Simulation summary

MgPbSnS3 [P3m1] was studied in r²SCAN, where its effective mass of electrons equals 0.31 m_0. Within r2SCAN+SOC, antiperovskite FeCo3N (uniaxial strain ∥ [110]: -1.2%) is found to have a N(E) within ~0.2 eV of EF of 0.593 states/eV per atom, a highest spin moment of any atom of 3.225 μ_B and a magnitude of the largest atomic orbital magnetic moment of 0.064 μ_B. VSeS [Pm] (no spin) was studied in vdW-DF-C09, where its computed band-gap energy equals 0.00 eV. Within WC, CaBi2O6 [P-31m] is found to have a lowest q = 0 optical phonon frequency ν_opt (minus sign if imaginary) of 65.04 1/cm. Within r²SCAN, CaPuO4 [R-3m] is found to have an E_form of -3.06 eV/atom. Within DD-RSH-CAM, O2BrF [Cc] is found to have a computed band-gap energy of 7.10 eV. Within PET-OMAD-S (machine-learned potential), YCo [Cmcm] (-3% uniaxial strain along [100]) is found to have an average volume per atom of 19.0 Å3/atom. Within HSE06, Sn2Cd3Se2Te3 [Imm2] is found to have a computed band-gap energy of 0.00 eV. Within GGA-PBEsol, Mn3Ge [Pm-3m] is found to have a net magnetization of 1.26 μB/atom. In the lab, Mn3Ge (D0_22, I4/mmm) shows a saturation moment per atom of 0.23 μB (298 K, composition Mn3.4Ge). Within rev-vdW-DF2, V2P [I4/mcm] is found to have a N(E) within ~0.2 eV of EF of 1.005 states/eV per atom. MnCo2Pd [P3m1] was studied in rMS-RPBEl (remark: doubtful: it includes the strain energy of another functional's geometry), where its E_form equals 0.06 eV/atom. Cd3GeS3Te [Amm2] ((001) plane strained biaxially by -4.5%, remaining dimensions unchanged) was studied in DD-r2SCANH, where its computed direct band gap equals 2.301 eV.